Relaxed structures from a DFT study of an N dangling bond (backed by two Si) near the interface of nitrided SiO2 on Si(110)

They can include metastable forms and reference structures, such as a clean host or a free molecule. Learned potentials proposed many of the starting structures, and made any amorphous part.

A reaction's end (H6N8O68Si155), relaxed in r2SCAN:
237
Lattice="10.8886 0 0 0 11.5491 0 -0.726 -0.4287 31.4864" pbc="T T T"
Si 1.332 7.774 0.538
Si 2.554 5.654 0.696
Si 7.74 1.78 0.87
Si 7.952 5.554 0.933
Si 6.654 7.518 0.937
Si 2.814 9.537 0.883
Si 6.526 11.35 0.914
Si 7.954 9.467 1.02
Si 1.258 11.353 0.988
Si 2.346 1.908 1.068
Si 1.072 3.895 1.092
Si 6.518 3.724 1.159
Si 10.785 7.625 2.6
Si 9.321 1.783 2.695
Si 3.837 5.725 2.741
Si 9.358 5.724 2.804
Si 3.775 1.794 2.949
Si 10.607 3.755 2.938
Si 5.295 7.558 2.861
Si 3.953 9.489 2.901
Si 9.359 9.505 2.89
Si 5.205 11.445 2.861
Si 10.734 11.424 2.88
Si 5.105 3.747 2.971
Si 1.135 7.598 4.649
Si 7.976 1.813 4.67
Si 2.486 5.68 4.684
Si 7.979 5.69 4.738
Si 6.618 11.447 4.745
Si 1.145 3.736 4.798
Si 6.613 3.752 4.769
Si 6.617 7.587 4.79
Si 2.508 9.5 4.755
Si 7.974 9.51 4.792
Si 1.15 11.43 4.825
Si 2.487 1.803 4.877
Si 9.316 1.817 6.634
Si 3.869 5.664 6.62
Si 10.677 7.593 6.617
Si 3.898 1.815 6.742
Si 5.255 3.748 6.691
Si 10.677 3.742 6.703
Si 9.323 5.666 6.675
Si 5.232 7.587 6.684
Si 3.877 9.512 6.675
Si 9.312 9.511 6.719
Si 5.251 11.433 6.682
Si 10.666 11.433 6.718
Si 1.156 -0.11 8.624
Si 6.598 -0.117 8.621
Si 7.957 1.812 8.573
Si 1.161 3.735 8.606
Si 6.604 3.743 8.608
Si 2.516 5.664 8.557
Si 7.965 5.668 8.606
Si 1.153 7.588 8.556
Si 6.592 7.583 8.609
Si 2.513 9.514 8.594
Si 7.954 9.506 8.638
Si 2.525 1.811 8.651
Si -0.203 -0.115 10.541
Si 9.325 1.807 10.501
Si -0.2 3.733 10.517
Si 5.235 3.74 10.517
Si 3.869 5.662 10.489
Si 9.329 5.664 10.533
Si -0.198 7.59 10.507
Si 5.228 7.588 10.52
Si 3.869 9.511 10.521
Si 5.236 -0.119 10.557
Si 3.882 1.809 10.572
Si 9.323 9.51 10.556
Si 7.953 1.799 12.419
Si 1.159 3.725 12.433
Si 6.605 3.729 12.421
Si 2.514 5.663 12.414
Si 1.154 7.59 12.444
Si 6.595 7.594 12.435
Si 1.157 -0.115 12.463
Si 6.598 -0.118 12.491
Si 2.527 1.797 12.5
Si 7.953 5.669 12.454
Si 2.523 9.515 12.452
Si 7.964 9.509 12.488
Si -0.272 3.719 14.293
Si 5.224 3.711 14.316
Si 3.916 5.659 14.304
Si -0.216 -0.117 14.372
Si 3.88 1.778 14.444
Si 9.286 1.779 14.352
Si 9.309 5.665 14.387
Si -0.209 7.591 14.381
Si 5.255 7.606 14.36
Si 3.909 9.54 14.362
Si 9.327 9.517 14.419
Si 5.292 -0.12 14.472
Si 1.108 3.734 16.151
Si 6.583 3.695 16.205
Si 2.493 5.622 16.152
Si 1.272 7.609 16.215
Si 6.683 7.63 16.237
Si 1.073 -0.133 16.336
Si 2.413 1.812 16.314
Si 7.947 1.792 16.298
Si 7.913 5.641 16.3
Si 2.542 9.57 16.26
Si 8.074 9.515 16.424
Si 6.614 -0.166 16.479
Si 3.922 5.639 17.968
Si 5.218 7.565 18.015
Si 5.223 3.717 18.09
Si -0.166 3.774 18.082
Si 9.426 5.703 18.081
Si 0.004 7.499 18.145
Si 3.736 1.786 18.242
Si 9.316 1.874 18.201
Si 3.793 9.385 18.242
Si -0.269 -0.069 18.32
Si 5.08 -0.096 18.349
Si 9.48 9.374 18.382
O 0.944 3.968 19.303
O 6.326 4.019 19.317
H 8.448 1.946 19.41
O 3.198 5.821 19.437
O 2.756 8.898 19.447
O 5.926 7.469 19.494
O 0.71 0.232 19.609
O 9.052 5.94 19.698
O 8.614 9.016 19.747
N 0.652 7.082 19.76
O 5.619 0.406 19.881
N 3.148 1.421 19.903
Si 1.851 8.063 20.529
Si 1.648 1.047 20.635
Si 10.276 6.337 20.731
Si 4.604 1.293 20.841
Si 1.037 3.91 20.928
Si 5.995 4.042 20.912
Si 3.438 5.675 21.036
O 4.95 2.846 21.125
Si 5.905 7.135 21.071
O 0.878 2.337 21.282
N 5.181 5.546 21.338
Si 8.535 8.453 21.274
O 1.1 9.236 21.37
O 2.5 4.417 21.453
O 7.42 7.312 21.53
N -0.239 4.878 21.59
O 7.333 3.567 21.71
N 2.817 7.159 21.694
O 9.833 7.571 21.698
O 1.992 0.11 21.894
O 5.138 8.296 21.912
O 8.281 9.765 22.159
O 4.645 0.658 22.318
O 8.237 0.905 22.33
Si 1.695 10.213 22.505
Si 7.802 2.425 22.792
Si 3.791 8.121 22.792
O 3.062 9.538 23.055
Si 8.026 11.019 23.12
Si 9.996 4.506 23.156
O 9.174 3.098 23.365
O 8.967 5.659 23.635
Si 5.5 0.758 23.689
O 6.472 2.104 23.73
O 0.631 10.392 23.67
O 6.516 11.039 23.718
O 0.466 4.481 24.052
O 4.203 7.557 24.259
O 9.025 10.829 24.367
O 6.728 6.838 24.509
O 4.413 0.673 24.895
Si 8.146 6.166 24.941
Si -0.36 10.609 24.895
Si 5.315 6.97 25.288
Si 0.912 5.182 25.431
O 0.778 6.818 25.407
O 9.033 7.316 25.649
O 0.026 0.416 25.697
O 4.809 5.511 25.712
O 2.377 4.625 25.839
H 7.876 5.045 25.85
O -0.209 9.31 25.861
Si -0.384 7.724 26.15
Si 4.145 -0.093 26.297
O 5.008 10.112 26.287
O -0.248 4.74 26.474
Si 3.81 4.67 26.627
O 5.546 7.726 26.716
O 2.625 11.002 26.686
O 4.621 3.274 26.837
Si -0.451 0.781 27.197
O 8.954 0.131 27.356
Si 5.621 9.168 27.434
O 4.703 0.796 27.517
O -0.48 2.357 27.487
O -0.306 7.446 27.744
O 7.14 9.659 27.69
Si -0.216 3.908 27.842
Si 4.835 2.282 28.102
O 3.543 5.298 28.101
Si 1.893 10.687 28.114
O 0.602 0.083 28.213
O 1.498 9.144 28.395
Si 8.21 10.656 28.362
O 1.236 4.113 28.506
O 9.569 4.545 28.84
O 4.779 9.211 28.847
O 6.206 2.276 28.963
Si 0.672 7.853 28.962
O 9.359 9.733 29.022
O 3.639 2.686 29.096
Si 2.288 5.179 29.131
O 1.717 6.67 29.25
O 2.93 11.037 29.329
O 7.481 0.011 29.486
O 8.583 2.437 29.851
Si 7.254 1.539 29.988
Si 3.979 10 30.035
H 0.483 1.614 30.082
Si 9.08 3.921 30.247
H -0.176 1.365 30.308
N -0.12 8.013 30.499
H 2.809 0.968 30.587
Si 3.468 3.109 30.648
Si 9.662 9.332 30.554
N 2.637 4.63 30.719
O 7.984 4.877 30.955
O 3.115 9.056 31.042
O 4.97 10.881 30.957
O -0.569 3.725 31.238
H 5.052 7.115 31.215
O 8.256 8.935 31.223
N 2.728 1.722 31.265
O 4.926 3.412 31.255
O -0.58 10.643 31.269

A reaction's end (H6N8O68Si155), relaxed in HSE06:
237
Lattice="10.8886 0 0 0 11.5491 0 -0.726 -0.4287 31.4864" pbc="T T T"
Si 1.338 7.777 0.558
Si 2.551 5.656 0.713
Si 7.732 1.773 0.885
Si 2.822 9.535 0.904
Si 6.53 11.337 0.939
Si 7.958 5.549 0.951
Si 6.665 7.515 0.963
Si 1.268 11.351 1.023
Si 2.351 1.91 1.077
Si 1.073 3.895 1.105
Si 7.965 9.461 1.054
Si 6.518 3.721 1.18
Si 10.793 7.625 2.617
Si 9.321 1.783 2.706
Si 3.839 5.724 2.755
Si 9.364 5.725 2.82
Si 5.301 7.555 2.88
Si 3.962 9.486 2.921
Si 9.371 9.505 2.916
Si 5.208 11.444 2.881
Si 10.738 11.428 2.905
Si 3.782 1.795 2.957
Si 5.109 3.75 2.993
Si 10.608 3.754 2.951
Si 7.98 1.815 4.68
Si 2.49 5.68 4.695
Si 1.141 7.598 4.663
Si 1.15 3.735 4.806
Si 6.62 3.754 4.784
Si 7.985 5.691 4.751
Si 6.623 7.587 4.805
Si 2.511 9.501 4.767
Si 7.978 9.51 4.808
Si 1.157 11.433 4.843
Si 6.625 11.448 4.759
Si 2.494 1.806 4.884
Si 9.321 1.82 6.64
Si 3.874 5.665 6.627
Si 10.681 7.595 6.625
Si 3.905 1.818 6.747
Si 10.682 3.743 6.709
Si 5.26 3.75 6.7
Si 9.329 5.668 6.683
Si 5.236 7.588 6.693
Si 3.883 9.514 6.683
Si 9.318 9.512 6.729
Si 5.255 11.435 6.69
Si 10.669 11.436 6.729
Si 1.162 -0.107 8.629
Si 6.603 -0.114 8.625
Si 7.961 1.814 8.575
Si 1.167 3.737 8.609
Si 6.61 3.746 8.614
Si 2.519 5.666 8.559
Si 7.97 5.67 8.61
Si 1.158 7.59 8.56
Si 6.598 7.585 8.613
Si 2.517 9.516 8.597
Si 7.957 9.508 8.643
Si 2.529 1.814 8.653
Si -0.2 -0.112 10.541
Si 9.331 1.81 10.498
Si -0.196 3.736 10.516
Si 5.238 3.743 10.517
Si 3.873 5.665 10.487
Si 9.335 5.666 10.533
Si -0.194 7.592 10.506
Si 5.231 7.589 10.519
Si 3.874 9.513 10.52
Si 5.239 -0.116 10.556
Si 3.887 1.812 10.571
Si 9.329 9.512 10.556
Si 7.956 1.802 12.41
Si 1.164 3.728 12.43
Si 6.61 3.731 12.416
Si 2.516 5.666 12.408
Si 7.957 5.671 12.45
Si 1.157 7.592 12.441
Si 6.601 7.596 12.429
Si 2.525 9.517 12.446
Si 1.163 -0.113 12.459
Si 6.603 -0.116 12.485
Si 2.53 1.8 12.495
Si 7.967 9.512 12.482
Si 9.289 1.781 14.339
Si -0.269 3.72 14.286
Si 5.228 3.714 14.306
Si 3.921 5.662 14.292
Si 5.258 7.608 14.348
Si 3.914 9.542 14.35
Si -0.213 -0.115 14.362
Si 3.887 1.78 14.434
Si 9.312 5.667 14.379
Si -0.208 7.593 14.373
Si 9.33 9.52 14.409
Si 5.295 -0.119 14.462
Si 1.116 3.734 16.139
Si 2.495 5.624 16.134
Si 6.587 3.697 16.194
Si 1.276 7.611 16.2
Si 6.687 7.633 16.222
Si 2.542 9.573 16.241
Si 1.078 -0.13 16.321
Si 2.419 1.812 16.298
Si 7.946 1.792 16.276
Si 7.916 5.644 16.288
Si 8.075 9.519 16.409
Si 6.614 -0.164 16.466
Si 3.924 5.638 17.948
Si 5.214 7.565 17.991
Si 5.221 3.711 18.074
Si -0.166 3.777 18.064
Si 9.437 5.71 18.062
Si 0.009 7.506 18.133
Si 3.737 1.782 18.229
Si 9.319 1.877 18.17
Si 3.79 9.385 18.221
Si -0.264 -0.06 18.3
Si 5.076 -0.098 18.335
Si 9.486 9.382 18.36
O 0.921 3.972 19.299
O 6.318 4.011 19.299
H 8.455 1.944 19.381
O 3.2 5.823 19.414
O 2.755 8.901 19.424
O 5.914 7.473 19.471
O 0.698 0.255 19.594
O 9.069 5.936 19.678
N 0.656 7.092 19.745
O 8.62 9.03 19.722
O 5.609 0.399 19.867
N 3.145 1.414 19.885
Si 1.859 8.069 20.512
Si 1.645 1.054 20.622
Si 10.281 6.345 20.715
Si 4.599 1.289 20.825
Si 1.034 3.92 20.92
Si 5.986 4.037 20.892
Si 3.44 5.682 21.012
Si 5.905 7.135 21.043
O 4.938 2.845 21.097
Si 8.533 8.463 21.245
O 0.891 2.348 21.274
N 5.181 5.546 21.31
O 2.496 4.434 21.434
O 1.112 9.236 21.36
O 7.42 7.321 21.491
N -0.235 4.894 21.589
O 7.316 3.558 21.694
N 2.829 7.166 21.671
O 9.828 7.581 21.671
O 1.984 0.112 21.876
O 5.148 8.291 21.891
O 8.277 9.774 22.127
O 4.653 0.668 22.308
O 8.241 0.914 22.315
Si 1.705 10.215 22.491
Si 7.798 2.429 22.779
Si 3.802 8.126 22.769
O 3.077 9.543 23.024
Si 8.035 11.025 23.096
Si 9.992 4.519 23.152
O 9.164 3.113 23.343
O 8.964 5.666 23.638
Si 5.509 0.757 23.678
O 6.477 2.102 23.723
O 0.66 10.387 23.673
O 6.53 11.045 23.699
O 0.452 4.484 24.059
O 4.216 7.579 24.24
O 9.046 10.828 24.329
O 6.726 6.831 24.527
O 4.428 0.661 24.889
Si 8.141 6.152 24.949
Si -0.351 10.595 24.88
Si 5.308 6.989 25.287
Si 0.9 5.164 25.445
O 0.768 6.797 25.436
O 0.028 0.393 25.701
O 4.77 5.547 25.715
O 9.027 7.286 25.678
O 2.366 4.609 25.849
H 7.87 5.016 25.839
O -0.222 9.288 25.834
Si -0.392 7.712 26.162
Si 4.161 -0.08 26.304
O 5.068 10.159 26.332
O -0.251 4.708 26.487
Si 3.795 4.692 26.638
O 5.535 7.751 26.71
O 2.655 10.971 26.692
O 4.641 3.324 26.861
Si -0.435 0.758 27.203
O 8.976 0.102 27.37
O 4.667 0.849 27.509
O -0.473 2.332 27.501
Si 5.641 9.172 27.46
O 7.164 9.628 27.736
O -0.313 7.468 27.76
Si -0.218 3.883 27.857
Si 4.834 2.317 28.114
O 3.513 5.321 28.106
Si 1.919 10.672 28.12
O 0.635 0.078 28.209
O 1.507 9.138 28.413
Si 8.224 10.648 28.387
O 1.228 4.104 28.526
O 9.565 4.521 28.85
O 4.793 9.2 28.868
O 6.2 2.276 28.979
Si 0.666 7.859 28.98
O 3.645 2.725 29.11
Si 2.272 5.177 29.147
O 9.371 9.745 29.069
O 1.688 6.66 29.272
O 2.952 11.023 29.336
O 7.482 0.021 29.485
O 8.57 2.439 29.885
Si 7.245 1.539 30.002
H 0.456 1.557 30.129
Si 3.99 9.987 30.055
Si 9.082 3.917 30.266
H -0.205 1.313 30.359
N -0.114 8.017 30.526
H 2.8 0.976 30.585
Si 9.668 9.331 30.594
Si 3.462 3.12 30.665
N 2.632 4.639 30.736
O 7.998 4.881 30.978
O 4.982 10.856 30.983
O 3.116 9.057 31.063
H 5.071 7.123 31.239
N 2.712 1.729 31.26
O 4.912 3.409 31.29
O -0.565 3.715 31.25
O 8.264 8.928 31.258
O -0.577 10.632 31.32

A reaction's end (H6N8O68Si155), relaxed in HSE06:
237
Lattice="10.8886 0 0 0 11.5491 0 -0.726 -0.4287 31.4864" pbc="T T T"
Si 1.339 7.776 0.558
Si 2.552 5.656 0.712
Si 7.733 1.773 0.885
Si 2.822 9.535 0.905
Si 6.531 11.337 0.939
Si 7.959 5.549 0.951
Si 6.665 7.514 0.964
Si 1.268 11.351 1.023
Si 2.351 1.909 1.077
Si 1.074 3.894 1.105
Si 7.965 9.46 1.054
Si 6.519 3.721 1.181
Si 10.793 7.625 2.617
Si 9.321 1.783 2.706
Si 3.84 5.724 2.755
Si 9.365 5.725 2.821
Si 5.301 7.555 2.88
Si 3.963 9.486 2.921
Si 9.371 9.505 2.916
Si 5.209 11.444 2.881
Si 10.738 11.428 2.905
Si 3.783 1.795 2.957
Si 5.11 3.75 2.993
Si 10.609 3.754 2.951
Si 7.981 1.815 4.68
Si 2.491 5.679 4.695
Si 1.141 7.598 4.663
Si 1.151 3.735 4.807
Si 6.62 3.754 4.784
Si 7.986 5.691 4.751
Si 6.623 7.586 4.805
Si 2.512 9.501 4.768
Si 7.978 9.509 4.808
Si 1.158 11.433 4.843
Si 6.625 11.448 4.759
Si 2.495 1.805 4.884
Si 9.321 1.819 6.641
Si 3.875 5.664 6.627
Si 10.681 7.595 6.625
Si 3.905 1.818 6.747
Si 10.682 3.743 6.71
Si 5.26 3.75 6.701
Si 9.33 5.667 6.683
Si 5.236 7.588 6.694
Si 3.883 9.514 6.683
Si 9.318 9.512 6.729
Si 5.256 11.435 6.69
Si 10.67 11.435 6.73
Si 1.163 -0.107 8.629
Si 6.604 -0.114 8.625
Si 7.961 1.814 8.575
Si 1.167 3.737 8.609
Si 6.61 3.746 8.614
Si 2.52 5.666 8.559
Si 7.97 5.67 8.611
Si 1.159 7.59 8.56
Si 6.598 7.585 8.614
Si 2.518 9.516 8.598
Si 7.958 9.508 8.643
Si 2.53 1.814 8.653
Si -0.199 -0.113 10.541
Si 9.331 1.81 10.498
Si -0.196 3.735 10.516
Si 5.238 3.743 10.518
Si 3.873 5.665 10.488
Si 9.335 5.666 10.533
Si -0.194 7.592 10.506
Si 5.232 7.589 10.52
Si 3.874 9.512 10.52
Si 5.24 -0.117 10.556
Si 3.888 1.811 10.571
Si 9.329 9.512 10.556
Si 7.957 1.801 12.41
Si 1.164 3.727 12.43
Si 6.611 3.731 12.416
Si 2.516 5.666 12.409
Si 7.957 5.671 12.45
Si 1.158 7.592 12.441
Si 6.601 7.596 12.429
Si 2.525 9.517 12.446
Si 1.163 -0.113 12.459
Si 6.604 -0.116 12.486
Si 2.531 1.8 12.495
Si 7.967 9.512 12.482
Si 9.289 1.781 14.339
Si -0.269 3.72 14.286
Si 5.228 3.714 14.307
Si 3.921 5.661 14.293
Si 5.259 7.608 14.349
Si 3.914 9.541 14.35
Si -0.213 -0.115 14.362
Si 3.887 1.78 14.434
Si 9.313 5.666 14.379
Si -0.208 7.593 14.373
Si 9.33 9.519 14.409
Si 5.296 -0.119 14.463
Si 1.116 3.734 16.14
Si 2.496 5.624 16.135
Si 6.587 3.696 16.195
Si 1.276 7.611 16.201
Si 6.688 7.633 16.222
Si 2.542 9.572 16.241
Si 1.079 -0.13 16.321
Si 2.419 1.811 16.298
Si 7.946 1.792 16.277
Si 7.916 5.644 16.288
Si 8.075 9.519 16.409
Si 6.614 -0.165 16.467
Si 3.925 5.637 17.949
Si 5.214 7.565 17.992
Si 5.221 3.711 18.075
Si -0.166 3.776 18.064
Si 9.437 5.71 18.062
Si 0.01 7.506 18.133
Si 3.737 1.781 18.23
Si 9.319 1.877 18.171
Si 3.79 9.385 18.221
Si -0.264 -0.06 18.3
Si 5.076 -0.098 18.335
Si 9.486 9.381 18.361
O 0.921 3.972 19.3
O 6.319 4.01 19.3
H 8.455 1.943 19.381
O 3.2 5.822 19.415
O 2.755 8.901 19.424
O 5.914 7.473 19.472
O 0.699 0.254 19.594
O 9.069 5.936 19.678
N 0.656 7.091 19.745
O 8.621 9.029 19.723
O 5.609 0.398 19.867
N 3.146 1.414 19.885
Si 1.859 8.068 20.512
Si 1.646 1.054 20.622
Si 10.281 6.345 20.715
Si 4.599 1.289 20.826
Si 1.034 3.919 20.921
Si 5.986 4.037 20.892
Si 3.44 5.681 21.012
Si 5.905 7.135 21.044
O 4.938 2.845 21.098
Si 8.534 8.463 21.246
O 0.892 2.347 21.275
N 5.181 5.546 21.311
O 2.496 4.433 21.434
O 1.112 9.236 21.36
O 7.42 7.321 21.492
N -0.235 4.893 21.59
O 7.316 3.558 21.695
N 2.829 7.166 21.671
O 9.828 7.581 21.672
O 1.985 0.111 21.875
O 5.147 8.291 21.892
O 8.277 9.774 22.128
O 4.653 0.668 22.308
O 8.242 0.913 22.317
Si 1.705 10.214 22.491
Si 7.799 2.428 22.78
Si 3.802 8.125 22.77
O 3.076 9.542 23.025
Si 8.035 11.024 23.097
Si 9.992 4.519 23.152
O 9.165 3.113 23.344
O 8.964 5.666 23.638
Si 5.509 0.757 23.679
O 6.477 2.102 23.724
O 0.659 10.389 23.672
O 6.53 11.044 23.7
O 0.452 4.484 24.059
O 4.216 7.577 24.241
O 9.046 10.827 24.331
O 6.726 6.832 24.527
O 4.428 0.661 24.889
Si 8.141 6.153 24.949
Si -0.351 10.596 24.881
Si 5.308 6.989 25.287
Si 0.901 5.164 25.445
O 0.769 6.797 25.436
O 0.028 0.393 25.7
O 4.772 5.546 25.716
O 9.028 7.288 25.676
O 2.367 4.61 25.849
H 7.871 5.019 25.84
O -0.219 9.289 25.834
Si -0.391 7.713 26.162
Si 4.161 -0.081 26.304
O 5.068 10.159 26.332
O -0.249 4.708 26.488
Si 3.796 4.692 26.638
O 5.535 7.75 26.71
O 2.655 10.97 26.692
O 4.641 3.323 26.861
Si -0.435 0.758 27.203
O 8.976 0.101 27.37
O 4.666 0.848 27.51
O -0.473 2.332 27.502
Si 5.641 9.172 27.46
O 7.165 9.628 27.736
O -0.313 7.469 27.76
Si -0.217 3.883 27.857
Si 4.834 2.317 28.114
O 3.514 5.321 28.106
Si 1.919 10.672 28.12
O 0.635 0.078 28.209
O 1.507 9.137 28.413
Si 8.224 10.648 28.388
O 1.23 4.102 28.525
O 9.568 4.522 28.851
O 4.793 9.2 28.869
O 6.199 2.275 28.979
Si 0.665 7.859 28.98
O 3.645 2.725 29.111
Si 2.273 5.177 29.146
O 9.371 9.745 29.069
O 1.687 6.659 29.271
O 2.952 11.023 29.337
O 7.483 0.021 29.485
O 8.569 2.44 29.883
Si 7.245 1.539 30.002
H 0.453 1.555 30.128
Si 3.99 9.986 30.055
Si 9.082 3.917 30.266
H -0.206 1.31 30.36
N -0.114 8.016 30.526
H 2.803 0.976 30.585
Si 9.668 9.33 30.594
Si 3.462 3.12 30.665
N 2.633 4.639 30.736
O 7.999 4.881 30.979
O 4.982 10.856 30.983
O 3.116 9.056 31.064
H 5.071 7.121 31.24
N 2.711 1.729 31.259
O 4.912 3.409 31.291
O -0.565 3.713 31.251
O 8.264 8.927 31.258
O -0.577 10.631 31.32

A reaction's end (H6N8O68Si155), relaxed in r2SCAN:
237
Lattice="10.8886 0 0 0 11.5491 0 -0.726 -0.4287 31.4864" pbc="T T T"
N 4.004 2.387 0.193
Si 1.322 7.764 0.509
H 1.731 1.004 0.62
Si 2.588 5.693 0.662
Si 7.713 1.803 0.835
Si 2.836 9.497 0.858
Si 6.526 11.362 0.883
Si 8.027 5.569 0.97
Si 6.665 7.495 0.956
Si 7.933 9.457 1.006
Si 1.144 11.152 0.979
Si 6.546 3.784 1.094
Si 1.099 3.959 1.078
Si 2.717 2.268 1.168
Si 10.813 7.644 2.605
Si 9.306 1.819 2.66
Si 3.837 5.709 2.741
Si 9.406 5.744 2.837
Si 5.144 3.746 2.935
Si 10.639 3.761 2.928
Si 5.298 7.536 2.867
Si 3.961 9.475 2.893
Si 9.363 9.514 2.868
Si 5.241 11.414 2.859
Si 10.71 11.461 2.899
Si 3.857 1.761 3.099
Si 7.986 1.83 4.659
Si 2.497 5.681 4.686
Si 1.154 7.606 4.655
Si 6.643 11.446 4.746
Si 1.159 3.737 4.804
Si 6.629 3.777 4.753
Si 8.006 5.703 4.752
Si 6.629 7.592 4.791
Si 2.524 9.505 4.755
Si 7.994 9.51 4.788
Si 1.159 11.431 4.83
Si 2.491 1.802 4.947
Si 9.322 1.823 6.629
Si 3.881 5.668 6.621
Si 10.694 7.599 6.624
Si 10.685 3.746 6.706
Si 5.271 3.756 6.683
Si 9.338 5.676 6.689
Si 5.245 7.592 6.686
Si 3.894 9.522 6.676
Si 9.324 9.51 6.721
Si 5.271 11.44 6.685
Si 10.67 11.436 6.72
Si 3.918 1.821 6.785
Si 1.166 -0.104 8.626
Si 6.611 -0.112 8.627
Si 7.967 1.818 8.572
Si 1.171 3.74 8.61
Si 6.613 3.75 8.607
Si 2.527 5.668 8.559
Si 7.974 5.674 8.615
Si 1.168 7.595 8.562
Si 6.6 7.588 8.614
Si 2.526 9.522 8.595
Si 7.963 9.509 8.64
Si 2.536 1.817 8.679
Si -0.196 -0.111 10.542
Si 9.333 1.813 10.501
Si -0.193 3.739 10.52
Si 5.244 3.745 10.519
Si 3.877 5.666 10.492
Si 9.337 5.669 10.54
Si -0.188 7.594 10.51
Si 5.234 7.592 10.524
Si 3.878 9.517 10.524
Si 5.246 -0.114 10.562
Si 3.892 1.814 10.593
Si 9.332 9.513 10.559
Si 7.959 1.803 12.419
Si 1.165 3.73 12.438
Si 6.612 3.733 12.424
Si 2.52 5.667 12.417
Si 1.161 7.594 12.449
Si 6.601 7.598 12.439
Si 1.163 -0.111 12.466
Si 6.606 -0.115 12.496
Si 2.532 1.801 12.513
Si 7.959 5.674 12.46
Si 2.528 9.52 12.454
Si 7.971 9.513 12.491
Si -0.269 3.722 14.296
Si 5.228 3.714 14.319
Si 3.92 5.662 14.307
Si -0.213 -0.114 14.373
Si 9.289 1.782 14.354
Si 9.312 5.669 14.392
Si -0.205 7.594 14.384
Si 5.258 7.609 14.364
Si 3.913 9.543 14.365
Si 9.331 9.519 14.422
Si 5.296 -0.117 14.476
Si 3.884 1.781 14.454
Si 1.11 3.736 16.153
Si 6.585 3.697 16.209
Si 2.495 5.624 16.153
Si 1.274 7.612 16.219
Si 6.683 7.632 16.243
Si 1.074 -0.131 16.338
Si 2.414 1.814 16.32
Si 7.948 1.794 16.299
Si 7.914 5.643 16.303
Si 2.543 9.573 16.261
Si 8.075 9.517 16.427
Si 6.616 -0.165 16.483
Si 3.922 5.639 17.969
Si 5.213 7.568 18.019
Si 5.225 3.718 18.094
Si -0.167 3.775 18.084
Si 9.425 5.704 18.083
Si 0.001 7.5 18.148
Si 3.737 1.788 18.246
Si 9.317 1.875 18.202
Si 3.789 9.387 18.246
Si -0.269 -0.069 18.322
Si 5.079 -0.095 18.353
Si 9.478 9.375 18.386
O 0.943 3.966 19.304
O 6.324 4.02 19.321
H 8.447 1.948 19.411
O 3.192 5.818 19.436
O 2.748 8.9 19.447
O 5.915 7.476 19.501
O 0.709 0.231 19.61
O 9.047 5.942 19.698
O 8.611 9.018 19.75
N 0.646 7.084 19.763
O 5.617 0.406 19.885
N 3.146 1.421 19.904
Si 1.844 8.066 20.532
Si 1.648 1.046 20.636
Si 10.27 6.338 20.734
Si 4.601 1.292 20.845
Si 1.032 3.908 20.93
Si 5.988 4.043 20.917
Si 3.43 5.675 21.036
O 4.943 2.847 21.125
Si 5.896 7.136 21.077
O 0.875 2.335 21.283
N 5.173 5.546 21.34
Si 8.526 8.454 21.277
O 1.094 9.237 21.374
O 2.494 4.417 21.455
O 7.413 7.308 21.528
N -0.247 4.875 21.588
O 7.323 3.566 21.717
N 2.809 7.158 21.692
O 9.826 7.573 21.7
O 1.998 0.106 21.89
O 5.131 8.294 21.922
O 8.257 9.763 22.161
O 4.641 0.658 22.321
O 8.216 0.901 22.334
Si 1.69 10.215 22.509
Si 7.787 2.422 22.8
Si 3.779 8.115 22.796
O 3.05 9.531 23.065
Si 8.007 11.016 23.127
Si 9.987 4.499 23.154
O 9.164 3.091 23.365
O 8.956 5.652 23.627
Si 5.483 0.759 23.701
O 6.457 2.105 23.74
O 0.624 10.414 23.669
O 6.5 11.041 23.734
O 0.457 4.472 24.048
O 4.182 7.529 24.256
O 9.014 10.824 24.366
O 6.719 6.841 24.495
O 4.383 0.682 24.897
Si 8.136 6.17 24.929
Si -0.369 10.615 24.895
Si 5.306 6.954 25.28
Si 0.91 5.179 25.421
O 0.766 6.814 25.383
O 9.024 7.326 25.625
O 0.001 0.423 25.703
O 4.832 5.482 25.699
O 2.382 4.639 25.819
H 7.87 5.057 25.848
O -0.211 9.31 25.851
Si -0.391 7.723 26.128
Si 4.087 -0.091 26.293
O 4.933 10.102 26.262
O -0.239 4.73 26.473
Si 3.814 4.66 26.613
O 5.522 7.724 26.702
O 2.562 11.018 26.681
O 4.58 3.244 26.836
Si -0.48 0.779 27.204
O 8.92 0.137 27.349
Si 5.572 9.174 27.409
O 4.64 0.78 27.527
O -0.475 2.354 27.504
O 7.086 9.689 27.647
O -0.316 7.429 27.719
Si -0.186 3.904 27.845
Si 4.796 2.264 28.114
O 3.568 5.313 28.079
Si 1.855 10.69 28.123
O 0.534 0.048 28.231
Si 8.175 10.648 28.338
O 1.471 9.139 28.39
O 1.274 4.116 28.484
O 4.742 9.222 28.824
O 6.199 2.233 28.924
O 9.618 4.548 28.863
Si 0.665 7.833 28.933
O 9.301 9.678 28.981
O 3.655 2.718 29.149
Si 2.321 5.184 29.115
O 1.725 6.67 29.217
O 2.889 11.047 29.326
O 7.488 -0.01 29.498
O 8.57 2.438 29.81
Si 7.249 1.529 29.961
H 1.281 1.68 29.987
Si 3.955 10.032 30.011
H 0.554 1.746 30.111
Si 9.115 3.891 30.247
N -0.151 7.963 30.468
Si 9.58 9.231 30.5
Si 3.655 3.217 30.697
N 2.689 4.682 30.708
O 4.986 10.858 30.933
O 8.098 4.887 31.012
O 3.113 9.058 31.022
O 5.148 3.73 31.118
O -0.528 3.564 31.205
H 5.075 7.08 31.228
O 8.181 8.823 31.172
O -0.697 10.525 31.286
